Calculated properties

Compound	Case	Functional	Minimum bond distance r_min(Ge–N) [Å]	Longest Ge-N bond distance [Å]
gaseous tetrakis(dimethylamino)germane (Ge(NMe2)4)	Ge atom (bonded to 4 N), one molecule in free space	r²SCAN+rVV10	1.83	1.84